First-principles data

formula; space group; case; method; remark; result
first intermediate on the reaction path for Si–O cleavage by OH⁻(aq) in SiO₂ modeled as the SiF₃-OSiH₃ cluster; -; "2 further explicit waters, etchant at 1 mol/L, associative path; at this point: adduct"; B3LYP-D4/C-PCM; -; length of the Si–O bond to the leaving group 1.669 Å
α-quartz GeO₂; -; Hf(Ge)-V(Ge), charge -1, spin 1/2, about C1 symmetry, nucleus: O with 1 O at 1.31 Å and 1 Ge at 1.85 Å, 1.31 Å from the atom with the most spin; DD-PBE0 on HSE06 geometries; -; "¹⁷O isotropic hyperfine coupling constant -36.2 MHz; anisotropic ¹⁷O hyperfine coupling constant b (A∥ = a + 2b) -55.6 MHz; CQ(¹⁷O) -13.3 MHz; atomic spin population (Voronoi partitioning) 0.296 electrons"
amorphous In-Ga-Zn oxide (In:Ga:Zn = 2:1:3); -; "Zn atom (bonded to 4 O; to 5 O without the defect; 2.53 Å from the defect) at interstitial H (charge -1; as H on metal; nearest metals Zn at 1.7 Å, Zn at 1.7 Å, Zn at 2.5 Å, Zn at 2.7 Å and In at 3.0 Å)"; HSE06 on r2SCAN geometries; "such values missed their lab check; a learned potential made the glass; usually not the lowest form at this charge; includes a lasting rearrangement of the glass"; nuclear quadrupole coupling constant C_Q of ⁶⁷Zn 30.5 MHz
cubic Ir; Fm-3m; off-center O_Ir paired with off-center S_Ir, 108-atom supercell, d(O–S) = 2.92 Å, site separation 2.72 Å, no common host neighbours, O coordinated by 3 Ir, S by 4 Ir; PBEsol on rescaled r2SCAN geometries; "the same calculation in r2SCAN missed its lab check on indium's pairs in Cu and Ag; may include binding to the vacancies beside the guests"; binding energy Eb (positive values indicate an attractive interaction) 0.768 eV
amorphous InGaZnO4 (cooled at 270 K/ps); -; "O atom (of a hydroxyl; neighbours In at 2.15 Å (which has 5 O), In at 2.19 Å (6 O); H at 0.972 Å; 0.97 Å from the defect) at interstitial H (charge +1; as a hydroxyl; nearest metals Zn at 2.6 Å, In at 2.6 Å, In at 2.7 Å, Ga at 3.4 Å and Ga at 3.4 Å), 1 eV broadening, energy scale calibrated to ZnO's measured peak"; LAK with a full core hole on r2SCAN geometries; "not checked against measurements; a learned potential made the glass"; "oxygen K-edge photoabsorption cross section at peak 1 of 3 1.50 Mb; X-ray absorption cross-section σ at the 2nd of 3 O K-edge peaks 0.86 Mb; photoabsorption cross-section σ at the 3rd of 3 O K-edge peaks 0.60 Mb"
WF₆* → WF₅* + F* on W-precovered, Si-terminated tetragonal WSi₂(112) (18.5 W/nm²); -; slab area 1.24 × 10⁻¹⁴ cm² per cell; harmonic transition-state theory on rev-vdW-DF2; "this method missed its lab check on clean surfaces' barriers; the layer is metastable; only an estimate, as no saddle converged; may be too fast, as any rise to the separated fragments isn't counted"; log₁₀ of the surface reaction probability per collision from the gas phase at 300 °C 0.0
OH-capped Si(111) with 7.8 OH per nm² swapped for F (one OH on every top Si before exchange); -; reaction OH(surface) + HF(g) → F(surface) + H2O(g), periodic surface cell, 1.15 nm² in area; RPBE//r2SCAN+rVV10; r2SCAN+rVV10 missed its lab check on metals; "average reaction energy from zero to this coverage -0.35 eV; mean energy change of the reaction on going from 5.2 nm⁻² to this coverage -0.32 eV"
bixbyite In2O3; Ia-3; F on O's site next to Zn on In's site, charge +1, spin 1/2, on the In site with 6 O at a mean 2.19 Å, about C1 symmetry, nucleus: In with 6 O at 2.12 to 2.39 Å, 4.78 Å from the atom with the most spin; HSE06 hybrid DFT; -; "indium-115 quadrupole coupling constant eQV_zz/h -113 MHz; EFG asymmetry (Vxx − Vyy)/Vzz 0.17; atomic spin population (Voronoi partitioning) -0.003 electrons; spin-up minus spin-down s occupation in the atom's PAW sphere -0.006 electrons; PAW-sphere p spin population of the atom -0.004 electrons; integrated d spin density inside the atomic PAW sphere 0.005 electrons"
zinc-blende GaAs; F-43m; N on As's site next to Sn on Ga's site, charge -1; r2SCAN meta-GGA; -; "Ga Bader charge averaged over 3 atoms located 2.5 Å from the center of the defect 0.92 e; As Bader charge averaged over 3 atoms located 3.6 Å from the center of the defect -0.71 e; As Bader charge averaged over 5 atoms located 3.9 Å from the center of the defect -0.68 e; As Bader charge averaged over 3 atoms located 4.6 Å from the center of the defect -0.67 e; Ga Bader charge averaged over 2 atoms located 5.6 Å from the center of the defect 0.66 e"
(101) surface of α-cristobalite SiO₂ with 4.9 Q³ silanols/nm²; -; "band of the Hf-O stretch of O bonded to Ge and Hf (mixed with the skeletal bend at Ge bonded to four O; one mode per cell) at the reacting site after the step Ge-O-H* + Hf(NMe2)4 → Ge-O-Hf(NMe2)3* + HNMe2 (earlier: GeCl4 binds at O-H and loses Cl as HCl, then H2O replaces the grafted group's Cl with OH, releasing HCl (three times)), computational cell 1.6 nm² in area"; rev-vdW-DF2; the product may have lower forms; average length of the bonds undergoing the stretching vibration 2.049 Å
orthorhombic RhSi; Pnma; migration of the rhodium vacancy, self-diffusion, lattice parameters ordered b < a < c; optB86b-vdW on r2SCAN geometries; "not checked against measurements; activation energies built on it missed their lab check"; "in-plane migration barrier, (001) plane 2.66 eV; upper limit on the migration energy for diffusion in all three dimensions 3.11 eV"
4H-SiC; -; S(C)-S(C), 4H polytype, charge +1, spin 1/2, on the hexagonal site of C and the quasi-cubic site of C, about Cs symmetry, nucleus: S with 4 Si at 2.12 to 2.29 Å, part of the defect, 2.29 Å from the atom with the most spin; PBEsol on HSE06 geometries; the isotropic part lacks core polarization; "A_iso(³³S) 46.4 MHz; ³³S anisotropic hf interaction constant b (A_parallel = a_iso + 2b) 1.03 MHz"
hexagonal Ru; P6₃/mmc; sulfur hopping between interstitial positions, at the highest-energy saddle point for 3D diffusion, S coordinated by 3 Ru; r2SCAN meta-GGA; rough, from a coarse k-mesh; defect relaxation volume 18.9 Å³
amorphous indium gallium zinc oxide (In:Ga:Zn = 1:1:4 in atomic ratio) with interstitial hydrogen; -; Fermi energy at EC, chemical potential set by ½H₂; HISS; "a learned potential made the glass; not checked against measurements"; standard deviation among samples of the formation energy at the energetically most favorable site, charge +1 0.20 eV
Ge(111), with one H on each top Ge atom, after adsorbing 7.2 O per nm²; -; removal of one surface atom as Ge(g), 1.25 nm² cell; HSE06//r2SCAN+rVV10; "not checked against measurements; an upper bound"; E_rem, lowest value among the sites found, any ligands sourced from the surface 5.71 eV
gas-phase reaction AlMeCl2(AsH3) → AlMeCl2 + AsH3; -; -; a collision-limit estimate on r2SCAN-D4//PBE0-D3(BJ); "not checked against measurements; at the collision or kT/h limit"; log10 of the upper limit to the high-pressure-limit rate constant (s⁻¹) at 300 °C 13.1